Simulation summary

According to a learned potential, on a structure that the potential relaxed and DFT didn't, barium yttrium oxide (Ba2Y3O6) (space group C2/m, No. 12) has an equilibrium volume V_0 from ML force field relaxation only (no DFT relaxation) of 17.49 Å3/atom, a formation energy from a machine-learning potential on its own relaxed structure without DFT relaxation of -3.390 eV per atom and a ΔE_MLIP vs. competing phases (MLIP-relaxed, not DFT-relaxed) of 150 meV per atom.